Simulation summary

Calculations on Ca on Hf's site next to Ti on Hf's site in monoclinic HfO2 in P21/c (charge -1, spin 1/2, about C1 symmetry, nucleus: O with 3 Hf at 2.05 to 2.13 Å, 2.73 Å from the atom with the most spin) with r2SCAN on HSE06 geometries (remark: this charge is never the stable one; the sign means little, as η is near 1) yield a nuclear quadrupole coupling constant of ¹⁷O of 0.52 MHz.